DFT results

* In2SnTe [I-42d]: r2SCAN+rVV10 mass density 5.51 g/cm³, energy relative to competing phases 21 meV/atom, atomization energy per atom 3.02 eV atom⁻¹
* Sr₈Ca₁₈MgO₂₇ [R3̄m, No. 166]: G0W0 with spin-orbit coupling computed band gap 6.08 eV
* RhB [P63/mmc], (10-11) surface: r²SCAN γ_surf 2.03 J m⁻²
* HgZn3S4 [I-42m]: r2SCAN+rVV10 computed band gap 1.71 eV
* Cd₁₁Zn₄AuTe₁₆ [I4̄2m, No. 121]: r2SCAN+rVV10 magnetic moment per atom 0.00 Bohr magnetons per atom
* Ga₂TeS₂ [I4₁md, No. 109]: r²SCAN E_form -0.69 eV atom⁻¹
* Er5GaS4 [I4/m]: r2SCAN+rVV10 (remark: 87% if the elements aren't told apart) surface area fraction of the dominant form on the equilibrium crystal shape 54 %
* VFe₆Ge [R3̄m, No. 166]: r²SCAN magnetic moment per atom 1.67 Bohr magnetons per atom
* CsCl-type osmium monosilicide (210) surface: r²SCAN work function Φ 4.85 eV
* Co₃InN [Pm3̄m, No. 221]: the RPA on formation and cohesion (on r2SCAN's orbitals) RPA cohesive energy 3.99 eV atom⁻¹
* Zn₂TaN₃ [Cmc2₁, No. 36]: r²SCAN mass density 7.78 g/cm³, energy relative to competing phases -107 meV/atom, atomization energy per atom 4.90 eV atom⁻¹
* MgWB (010) surface [Cmcm, No. 63]: r²SCAN γ_surf 0.67 J m⁻²
* Cu₄Ge [I4/m, No. 87]: OFR2 computed band gap 0.00 eV
* Tl₄Nb₄O₁₃ [F4̄3m, No. 216], neutral oxygen monovacancy (V_{O}), O-rich: r2SCAN+rVV10 energy of formation -0.06 eV
* SmSb₃Se₆ [P2₁/m, No. 11]: r2SCAN+rVV10 B_0 29 GPa
* In₄SbSe₃ [I4/mmm, No. 139]: r2SCAN+rVV10 G 27 GPa, modulus of elasticity in tension 70 GPa